{"formula": "orthorhombic Hf0.5Zr0.5O2(100) on amorphous SiO2", "case": "O atom (bonded to 2 Zr at 2.01 to 2.25 Å and 1 Hf at 2.08 Å; 2.4 Å from the defect's centre; 3.1 Å into the orthorhombic Hf0.5Zr0.5O2 from the interface) at an O vacancy (charge +2; 4.5 Å into the orthorhombic Hf0.5Zr0.5O2 from the interface) in a stack", "xc": "PBEsol ΔSCF on HSE06 geometries", "remark": "atoms' shifts narrowly missed their lab check; one small model of the interface; the alloy is an ordered stand-in; includes a wider rearrangement of the stack", "O 1s core-level binding-energy shift relative to the mean line inside the defect-free orthorhombic Hf0.5Zr0.5O2 [eV]": 0.09, "initial-state contribution to the O 1s core-level shift, referenced to the mean line in defect-free orthorhombic Hf0.5Zr0.5O2 [eV]": 0.15, "O 1s ΔBE, final-state part (ref. mean line inside defect-free o-Hf0.5Zr0.5O2) [eV]": -0.06}